Calculations on the reaction MoO2Cl2 → MoO2Cl2* (between the inhibitors) at a full inhibitor layer of butanoic acid (bound by nPrCOOH → C4H7O2* + ½ H2; 5.6 per nm²), less one molecule per cell, on bare (100) face of TiN (1.78 nm² cell) with rev-vdW-DF2//r²SCAN+rVV10 (remark: not checked against measurements) yield an energy of the adsorbed products relative to the separated reactants of -1.65 eV. Calculations on the reaction MoF6 → MoF4* + F* + F* at a full inhibitor layer of butanethiol (bound by BuSH → C4H9S* + ½ H2; 5.9 per nm²) on bare (110) face of molybdenum (1.54 nm² cell) with optB88-vdW//r²SCAN+rVV10 (remark: not checked against measurements; the inhibitors move aside, over an unknown barrier; the top may be a constrained point on the way into the layer) yield a transition-state level, with the zero of energy at the separated reactants of 0.25 eV. With transition-state theory on rev-vdW-DF2//r²SCAN+rVV10, we obtain for the reaction HfCl4 → HfCl3* + Cl* at a full inhibitor layer of (3-aminopropyl)triethoxysilane (bound by APTES → SiC7H18NO2* + C2H5O*; 1.3 per nm²), less one molecule per cell, on bare (110) face of tungsten (1.48 nm² cell, gas at 10 Pa) (remark: not checked against measurements; with estimated vibrations) an Arrhenius activation energy of the reaction from the adsorbed state at 250 °C of 0.23 eV, a log10(k/s⁻¹) from the adsorbed state at 250 °C of 10.9, a log10 of the rate constant of the reverse reaction in s⁻¹ at 250 °C of 12.0 and a log10 of the site-normalised forward rate (s⁻¹) at 250 °C, reverse step neglected of 4.1. With r²SCAN+rVV10, we obtain for the reaction HfCp2Me2 → HfC11H13* + CH3* (HfCp2Me2 = bis(cyclopentadienyl)dimethylhafnium) at a full inhibitor layer of aniline (bound by aniline → C6H6N* + ½ H2; 5.4 per nm²), less one molecule per cell, on bare (111) face of copper (1.48 nm² cell) (remark: not checked against measurements; a surface atom is drawn up, over an unknown barrier; from a constrained structure, not a true saddle) a transition-state level, with the zero of energy at the separated reactants of 4.22 eV, an activation energy from the adsorbed state of 4.78 eV and a ΔE‡ shift of the TS level by the inhibitor (inhibited − uninhibited, best site on each) of 4.55 eV. With r²SCAN+rVV10, we obtain for H2O adsorbed on a full inhibitor layer of 3-hexyne (bound by hexyne → C6H9* + H*; 2.6 per nm²) on bare C54-TiSi2(001) (1.57 nm² cell) (remark: this method missed its lab check on layers' densities and losses; the slab has a lower form) an E_ads of the molecule (negative = bound) of -0.36 eV. Calculations on the reaction O-[C10H23Si]* + HfCl4 → O-HfCl3* + [C10H23Si]Cl at a full inhibitor layer of (dimethylamino)dimethyl(octyl)silane (bound by SiMe2(nOct)(NMe2) + H* → SiC10H23* + C2H7N; 2.8 per nm²), less one molecule per cell, on amorphous SiO2 with 4.1 OH per nm² (1.45 nm² cell, gas at 10 Pa) with transition-state theory on rev-vdW-DF2//r²SCAN+rVV10 (remark: not checked against measurements; an unconfirmed saddle; one patch of a glass that a learned potential made; the reference layer relaxed to a lower form; the slab has a lower form; with estimated vibrations) yield a log10(k/s⁻¹) from the adsorbed state at 250 °C of -7.2. With rev-vdW-DF2//r²SCAN+rVV10, we obtain for the reaction [C6H6O3P]* + HfCl4 → Cl* + [C6H6O3P]HfCl3* at a full inhibitor layer of phenylphosphonic acid (bound by PhPO3H2 + OH* → PC6H5O3* + H* + H2O; 3.3 per nm²) on amorphous HfO2 with 6.7 OH per nm² (1.19 nm² cell) (remark: not checked against measurements; one patch of a glass that a learned potential made; the top may be a constrained point on the way into the layer; the top of the way in, as none of the reaction's own was located) a transition-state level, with the zero of energy at the separated reactants of -0.30 eV. With rev-vdW-DF2//r²SCAN+rVV10, we obtain for H2 adsorbed on a full inhibitor layer of pyridine (bound by pyridine → C5H4N* + ½ H2; 5.2 per nm²) on bare TaN(100), cubic phase, distorted (1.54 nm² cell) (remark: r2SCAN+rVV10 missed its lab check on layers' densities and losses; its electronic state is in doubt; the ideal slab's distortion is peculiar to this cell) an E_ads of the molecule (negative = bound) of -0.05 eV. Calculations on the reaction N-H* + APTES → N-Si(OEt)2(C3H8N)* + EtOH (APTES = (3-aminopropyl)triethoxysilane) on amorphous Si3N4 with 4.3 NH2 and 4.3 NH per nm² (1.16 nm² cell, gas at 10 Pa) with transition-state theory on r²SCAN+rVV10 (remark: this method missed its lab check on sticking probabilities; a higher saddle may lie on the way; an unconfirmed saddle; an upper limit; crowded by its periodic images; from a constrained structure, not a true saddle; its edge-sharing tetrahedra may be unusually reactive; one patch of a glass that a learned potential made; the slab has a lower form; with estimated vibrations) yield a log10 of the net turnover frequency in s⁻¹ at 150 °C, neglecting competing reactions of -6.6, a log10 of the net turnover frequency in s⁻¹ at 250 °C, neglecting competing reactions of -6.2, a log10 of the net turnover frequency in s⁻¹ at 350 °C, neglecting competing reactions of -5.9 and a log10 of the net turnover frequency in s⁻¹ at 450 °C, neglecting competing reactions of -5.7. With rev-vdW-DF2//r²SCAN+rVV10, we obtain for the reaction Ru(EtCp)2 → C14H17Ru* + H* (by C-H scission, with the H going to the surface's O; Ru(EtCp)2 = bis(ethylcyclopentadienyl)ruthenium) at a full inhibitor layer of aniline (bound by aniline → C6H6N* + ½ H2; 4.0 per nm²), less one molecule per cell, on (2×2)-O/Ru(0001) with 1/4 ML of O at hcp sites (1.76 nm² cell) (remark: not checked against measurements; an unconfirmed saddle) a transition-state level, with the zero of energy at the separated reactants of 0.50 eV, an activation energy from the adsorbed state of 1.14 eV and a ΔE‡ shift of the TS level by the inhibitor (inhibited − uninhibited, best site on each) of 1.07 eV. Calculations on the reaction O-H* + Ru(EtCp)2 → O-Ru(EtCp)* + EtCpH (Ru(EtCp)2 = bis(ethylcyclopentadienyl)ruthenium) at a full inhibitor layer of 3-hexyne (bound by hexyne + H* → C6H11*; 2.7 per nm²), less one molecule per cell, on a-WO₃ with 4.1 OH/nm² (W native oxide model) (1.46 nm² cell) with HSE06-D3(BJ)//r²SCAN+rVV10 (remark: not checked against measurements; from a constrained structure, not a true saddle; one patch of a glass that a learned potential made) yield a transition-state level, with the zero of energy at the separated reactants of 1.09 eV, an activation energy from the adsorbed state of 2.11 eV and a ΔE‡ shift of the TS level by the inhibitor (inhibited − uninhibited, best site on each) of 1.22 eV. Calculations on Mo(CO)6 adsorbed on a full inhibitor layer of trimethoxy(phenyl)silane (bound by SiPh(OMe)3 + H* → SiC8H11O2* + CH4O; 1.8 per nm²), less one molecule per cell, on amorphous Al2O3 with 7.2 OH per nm² (1.11 nm² cell, gas at 10 Pa) with transition-state theory on r²SCAN+rVV10 (remark: not checked against measurements; one patch of a glass that a learned potential made; the slab has a lower form; with estimated vibrations) yield a log10 of the fractional coverage of physisorbed or chemisorbed intact molecules in equilibrium with the gas at 250 °C, not counting reactions of -6.0. With optB88-vdW//r²SCAN+rVV10, we obtain for the reaction Si-H* + MoO2Cl2 → Si-(MoO2Cl2·H)* on (NH₂ + H)/Si(100)-(2×1) (1 NH₂ and 1 H per dimer, all NH₂ on the same side of the row) (1.18 nm² cell) (remark: r2SCAN+rVV10 missed its lab check on barriers; an approximate top, which may be no true saddle) an activation energy from the adsorbed state of 0.90 eV and a transition-state level, with the zero of energy at the separated reactants of -0.31 eV. Calculations on the reaction MoO2Br* + H2 → MoHOBr(OH)* on amorphous MoO₃ with 4.1 OH per nm² (a model of molybdenum's native oxide) on which MoO₂Br₂ has reacted with a surface O-H* to give O-MoO₂Br* and HBr (1.46 nm² cell) with optB88-vdW//r²SCAN+rVV10 (remark: not checked against measurements; from a constrained structure, not a true saddle; one patch of a glass that a learned potential made; the precursor's own reaction is doubtful; the reference surface relaxed to a lower form) yield a transition-state level, with the zero of energy at the separated reactants of 1.84 eV. With RPBE//r²SCAN+rVV10, we obtain for the reaction C6H9* + H2 → hexyne + H* at a full inhibitor layer of 3-hexyne (bound by hexyne → C6H9* + ½ H2; 3.0 per nm²) on bare (111) face of platinum (1.67 nm² cell) (remark: r2SCAN+rVV10 missed its lab check on layers' densities and losses) an activation energy from the adsorbed state of 0.92 eV, a transition-state level, with the zero of energy at the separated reactants of 0.96 eV, a highest barrier measured from an on-path minimum of 0.73 eV, an energy of the adsorbed products relative to the separated reactants of -0.56 eV, an overall reaction energy, separated reactants to separated products of -0.86 eV and a by-product desorption energy of -0.30 eV.